Simulation summary

Compound	Case	Functional	Remark	IAO atomic charge of gallium in the electronic ground state [e]
SiO$_2$ on polar Al$_{0.25}$Ga$_{0.75}$N surfaces	Ga atom (bonded to 4 N at 1.95 to 1.96 Å; 5.8 Å into the Al0.25Ga0.75N from the interface at the metal face (0001) of Al0.25Ga0.75N) in a stack	DFT-HSE06	one small model of the interface	0.85
amorphous HfO2 on amorphous InGa3Zn2O8	Ga atom (bonded to 3 O at 1.82 to 1.84 Å and 1 N at 1.86 Å; bonded to the added N; 6.8 Å into the amorphous InGa3Zn2O8 from the interface) at an O vacancy with added N (charge -1; 6.2 Å into the amorphous InGa3Zn2O8 from the interface) in a stack	DFT-HSE06	one small model of the interface; includes a wider rearrangement of the stack	0.95
Si$_3$N$_4$/GaN(1-100) stack	Ga atom (bonded to 4 N at 1.94 to 1.96 Å; 6.3 Å into the GaN from the interface) in a stack	DFT-HSE06	one small model of the interface	0.85
HfO$_2$/GaAs(110) stack	Ga atom (bonded to 1 O at 1.99 Å and 3 As at 2.45 to 2.63 Å; 0.7 Å into the GaAs from the interface) in a stack	DFT-HSE06	one small model of the interface	0.33
bilayer of a-Al$_2$O$_3$ on top of a-In$_3$GaZn$_2$O$_8$	Ga atom (bonded to 4 O at 1.81 to 1.94 Å; 6.4 Å into the amorphous In3GaZn2O8 from the interface) in a stack	DFT-HSE06	one small model of the interface	0.99
amorphous Al2O3 on amorphous InGaZnO4	Ga atom (bonded to 4 O at 1.81 to 1.92 Å; 3.4 Å into the amorphous InGaZnO4 from the interface) in a stack	DFT-HSE06	one small model of the interface	1.06
a-SiO$_2$/β-Ga$_2$O$_3$(010)	Ga atom (bonded to 4 O at 1.78 to 1.86 Å; 0.6 Å into the β-Ga2O3 from the interface) in a stack	DFT-HSE06	one small model of the interface	1.19
Al$_2$O$_3$/GaN(0001) stack	Ga atom (bonded to 1 H at 1.54 Å and 3 N at 1.96 to 1.97 Å; 0.9 Å into the GaN from the interface at the Ga face (0001) of GaN) in a stack	DFT-HSE06	one small model of the interface; the glass has partly ordered	0.66